Calculated properties

gaseous AlMe2(C2H4), name: (ethylene)dimethylaluminium | ωB97M-V//ωB97X-D3(BJ) (remark: not checked against measurements) | adiabatic ionization energy: 6.19 eV
a-SiO2 (4.1 OH/nm²), reaction [C4H10O2Si]H* + HfCl4 → [C4H10O2Si]HfCl3* + HCl at a full inhibitor layer of butyltrihydroxysilane (bound by Si(nBu)(OH)3 + H* → SiC4H11O2* + H2O; 2.8 per nm²), lateral cell area 1.45 nm², under 10 Pa of gas | transition-state theory on rev-vdW-DF2//r2SCAN+rVV10 (remark: not checked against measurements; one patch of a glass that a learned potential made; the slab has a lower form; with estimated vibrations) | log10 of the net rate per site in s⁻¹, ignoring competing reactions (150 °C): 4.0 | log10 of the net rate per site in s⁻¹, ignoring competing reactions (250 °C): 4.1 | log10 of the net rate per site in s⁻¹, ignoring competing reactions (350 °C): 4.0
amorphous In-Ga-Zn oxide (In:Ga:Zn = 2:1:2), O atom (bonded to 2 In, 1 Ga and 1 Zn; 3.49 Å from the defect) at an O vacancy holding two H (charge +2; as one H on metal and a hydroxyl; the missing O was bonded to 3 In and 1 Ga; nearest metals Ga at 1.8 Å, In at 2.3 Å, In at 2.5 Å, In at 2.5 Å and Ga at 3.6 Å) | LAK on r2SCAN geometries (remark: such values missed their lab check; a learned potential made the glass) | quadrupole coupling C_Q of ¹⁷O: 3.78 MHz
RuAl (space group Pm-3m), Ru on Al's site at the antiphase boundary on (112), with a shift of 1/2[11-1], after sliding sideways from the ideal structure | RPBE on r2SCAN geometries (remark: not checked against measurements; the guest's magnetic state differs between sites; may be too low, as whole planes slid) | segregation energy (on the site nearest the fault plane, negative if bound): -0.983 eV
a-In-Ga-O (cation ratio In:Ga = 1:1), O atom (neighbours Ga at 1.81 Å (which has 4 O), Ga at 1.83 Å (4 O), In at 2.19 Å (6 O); 1.63 Å from the defect) at an O vacancy (charge +2; the missing O was bonded to 1 In and 3 Ga; nearest metals In at 2.0 Å, Ga at 2.3 Å, Ga at 2.5 Å, Ga at 2.6 Å and Ga at 2.9 Å), 1 eV broadening applied, energy calibrant: measured ZnO peak | r2SCAN with a full core hole (remark: such values missed their lab check; a learned potential made the glass) | peak energy of the O K-edge absorption (5th of 6 peaks): 544.0 eV | peak energy of the O K-edge absorption (6th of 6 peaks): 547.5 eV
protonolysis reaction Pt(CH2CHCH2)2(g) + HCOOH(g) → Pt(CH2CHCH2)(HCOO)(g) + CH3CHCH2(g) | ωB97M-V//ωB97X-D3(BJ) (remark: this method missed its lab check on transition metals' reaction enthalpies) | reaction enthalpy at 298 K: -7.0 kJ/mol | Gibbs energy of reaction at 100 °C and 1 bar: -13.6 kJ/mol | Gibbs energy of reaction at 200 °C and 1 bar: -15.3 kJ/mol | Gibbs energy of reaction at 300 °C and 1 bar: -16.8 kJ/mol | Gibbs energy of reaction at 400 °C and 1 bar: -18.3 kJ/mol
the aqueous cleavage of the Si-O bond of Si(OSiH3)F2-OSiH3 (a cluster model of SiO2) by HF, 3 further explicit waters, etchant at 1 mol/L, associative path | LC-ωPBE-D3(BJ)/SMD//B3LYP-D4 (remark: this method missed its lab check; the change with temperature is unreliable) | log10 of the Eyring rate per bond in s⁻¹ (80 °C, 1 mol/L of etchant): 4.2
CH3C(CH)CH2(ads) on Mo(110) | RPBE//rev-vdW-DF2 (remark: the same calculation in rev-vdW-DF2 missed its lab check) | formation energy (against CH4(g) and H2(g)): 3.36 eV
cubic BN, B-site La (La_{B}) | r2SCAN with HSE06 band edges (remark: not converged with the cell's size; less sure for a partly filled d or f shell; the host's gap may be too narrow) | transition level above valence band (+1/0): 1.23 eV | transition level below conduction band (+1/0): 4.56 eV
single silicon atom adsorbed on the yttrium-terminated (010) face of YSi in the CrB structure, most stable termination, unreconstructed | RPBE + transition-state theory with r2SCAN vibrations (remark: the same calculation in r2SCAN missed its lab check on pure metals' adatoms; this ideal face wouldn't be stable in equilibrium) | log10 of the defect's own diffusion coefficient in cm²/s at 300 °C (along [001]): -13.2
melt-quenched amorphous InGaZnO4 (quench rate 270 K/ps), O atom (bonded to 2 In and 1 Ga; 3.29 Å from the defect) at an O vacancy (charge 0; the missing O was bonded to 2 Ga and 1 Zn; nearest metals Zn at 1.6 Å, Ga at 1.8 Å, Ga at 1.8 Å, Zn at 3.2 Å and In at 3.4 Å) | HSE06 on r2SCAN geometries (remark: such values missed their lab check; a learned potential made the glass) | quadrupole coupling C_Q of ¹⁷O: 4.66 MHz
fragmentation of adsorbed SiH3SiH2SiH2 into SiH2SiH2 and SiH3 adspecies on Si-terminated TiSi2(111), Strukturbericht C54 | optB88-vdW//rev-vdW-DF2 (remark: the same calculation in rev-vdW-DF2 missed its lab check) | activation barrier from the adsorbed reactant: 0.52 eV
amorphous WO3 surface (4.1 OH nm⁻²) representing the native oxide on W compared with the amorphous HfO2 surface (6.7 OH nm⁻²), initial uptake of MoO2Cl2 after the inhibitor acetylacetone (enol) (100 Pa; a layer with a one-molecule gap in each cell wherever it stays), precursor supplied at 10 Pa | transition-state theory on HSE06-D3(BJ)//r2SCAN+rVV10 (no better than guessing on published processes) (remark: r2SCAN+rVV10 missed its lab check on sticking probabilities; first steps on ideal surfaces, not a film's selectivity; one patch of a glass that a learned potential made; the limits are for a further step that takes 1 s or no time; this approach missed its lab check on selectivity; uptake on HfO2 is rough; uptake on oxidised W is rough) | lower limit of log10 of the uptake rate on oxidised W over that on HfO2 (250 °C): -1.9 | upper limit of log10 of the uptake rate on oxidised W over that on HfO2 (250 °C): -0.1
a-Ga-Zn-O (cation ratio Ga:Zn = 2:1), O atom (bonded to 2 Ga and 2 Zn; 3.19 Å from the defect) at an O vacancy (charge +2; the missing O was bonded to 1 Ga and 2 Zn; nearest metals Ga at 1.9 Å, Zn at 2.9 Å, Ga at 2.9 Å, Zn at 3.0 Å and Zn at 3.1 Å) | LAK on r2SCAN geometries (remark: such values missed their lab check; a learned potential made the glass) | quadrupole coupling C_Q of ¹⁷O: -2.59 MHz
β-Si3N4(0001) with 6.0 NH2/nm² and 6.0 NH/nm², band of the Mo-N stretch of N bonded to Mo and Si (mixed with the twist of NH2 bonded to two Si; Si-N stretch of N bonded to Mo and Si; one mode per cell) at the reacting site before the step N-MoF5* + N2H4 → N-MoF4(NHNH2)* + HF (earlier: MoF6 binds at N-H and loses F as HF; one surface proton had also moved), slab model with a cell area of 1.5 nm² | DFT (PBEsol) (remark: not checked against measurements; rough, from few k-points) | infrared intensity (per cell, summed over both in-plane directions): 39 km/mol
zinc-blende InP (space group F-43m, No. 216), P-site Ge (Ge_{P}), net charge -1 e | r2SCAN meta-GGA | Bader charge of In (mean over 4 atoms 2.6 Å from the defect's centre): 0.69 e | Bader charge of P (mean over 12 atoms 4.2 Å from the defect's centre): -0.84 e
wz-GaN with a cation-site In concentration of 8.33%, (0001) film, biaxial strain ε = -3%, one quasi-random cation arrangement in a Ga44In4N48 cell | DFT (PBEsol) (remark: not checked against measurements) | longitudinal sound speed along c at open circuit: 8.11 km/s
amorphous multicomponent oxide with In, Ga and Zn cations in a mole ratio of 1:1:2, In atom (bonded to 6 O at 2.11 to 2.32 Å), pristine, quenched model 4 | r2SCAN meta-GGA (remark: such values missed their lab check, which had only other elements; a learned potential made the glass) | quadrupole coupling C_Q of ¹¹⁵In: 170 MHz | field-gradient asymmetry η: 0.41
otherwise hydrogen-covered silicon (001)-(2×1) surface, reaction CH3* + H* → CH4(g) (recombinative desorption) at facing atoms of two dimer rows (Ge-CH3 and Ge-H), 2.36 nm² simulation cell | transition-state theory on RPBE//r2SCAN+rVV10 (remark: r2SCAN+rVV10 missed its lab check on barriers; a state with two lone dangling bonds may have a lower, spin-polarized form) | log10 of the rate constant of crossing the barrier in s⁻¹ (from the start of the path, 400 °C): -3.3 | log10 of the rate constant of crossing the barrier in s⁻¹ (from the start of the path, 600 °C): 0.5 | log10 of the rate constant of crossing the barrier in s⁻¹ (from the start of the path, 800 °C): 2.9 | log10 of the rate constant of crossing the barrier in s⁻¹ (from the start of the path, 1000 °C): 4.5
amorphous Ga2O3 (a-Ga2O3), Ga atom (bonded to 4 O; 2.84 Å from the defect) at interstitial H (charge -1; as H on metal; nearest metals Ga at 1.6 Å, Ga at 2.1 Å, Ga at 2.8 Å, Ga at 2.8 Å and Ga at 3.5 Å) | r2SCAN meta-GGA (remark: such values missed their lab check; a learned potential made the glass; usually not the lowest form at this charge) | quadrupole coupling C_Q of ⁷¹Ga: 18.3 MHz | field-gradient asymmetry η: 0.59
the reaction C2H2* → 2 CH* on Rh(111) precovered with 4.0 N per nm², 1.01 nm² cell | r2SCAN+rVV10//rev-vdW-DF2 (remark: the same calculation in rev-vdW-DF2 missed its lab check on clean surfaces' barriers; the saddle has no imaginary mode on a rigid slab; any barrier to entering the layer is left out; DFT didn't follow the whole path; the slab's lower magnetic state isn't used) | energy of the transition state relative to the gas-phase reactant: -2.19 eV
RuO(acac)* → Ru(acac)* + O* on the Ru(0001) surface, acac: acetylacetonate | rev-vdW-DF2 (remark: this method missed its lab check) | activation barrier from the adsorbed reactant: 0.53 eV
gas-phase reaction Al(OMe)3 + H2S → Al(OMe)2(SH) + MeOH | transition-state theory on ωB97M-V//PBE0-D3(BJ) (remark: not checked against measurements; the saddle lies below the separated products; the reactants first form a complex; the barrier from the reactants' complex may be much higher) | log10 of the rate per molecule in s⁻¹ under 100 Pa of the co-reactant (200 °C): 4.2 | log10 of the rate per molecule in s⁻¹ under 100 Pa of the co-reactant (300 °C): 3.9 | log10 of the rate per molecule in s⁻¹ under 100 Pa of the co-reactant (400 °C): 3.7
clean AlN(10-10) surface, etch step CH3Cl(g) → CH3 (on 1 Al and 1 N) + Cl (on 1 Al) (CH3Cl breaking its C-Cl bond), lateral cell size: 0.93 nm² | rev-vdW-DF2//r2SCAN+rVV10 (remark: not checked against measurements) | adsorption energy before reaction (negative if bound): -0.92 eV | reaction energy (from the separated reactants to the product): -2.57 eV